formula; space group; system; theory; result
dimagnesium carbide; #225; +1.5% (001) biaxial strain; BLYP; "strain energy 4.966 meV atom⁻¹; average of the two in-plane principal stresses (tension taken as positive) 3.744 GPa"
scandium tin selenide Sc2SnSe; #166; -; PET-OMat-S (machine-learned potential); "single-crystal elastic constant C44 39.51 GPa; ν (Hill average) 0.376; longitudinal acoustic velocity (polycrystalline average) 4.189 km s⁻¹; isotropic aggregate V_S 1.869 km s⁻¹; θ_D^el 222.0 K"